When C<sub>4</sub>H<sub>4</sub>TlI<sub>3</sub>N<sub>2</sub> (P-1, #2) ([010] axis strained by +1.5%, remaining dimensions unchanged) is calculated with rVV10 (remark: doubtful), the electron effective mass is 1.67 m_0. We ran PBEsol+D3(BJ) on CsBrF6 (R-3m) (remark: doubtful) and found that its electron effective mass is 1.76 m_0. We ran r²SCAN on SrGe<sub>2</sub>Te<sub>3</sub> (P-3m1, #164) and found that its electron effective mass is 0.22 m_0. When LiCd2InSe4 (I-42m) (-3% biaxial strain in the (001) plane) is calculated with r²SCAN, the electron effective mass is 0.17 m_0.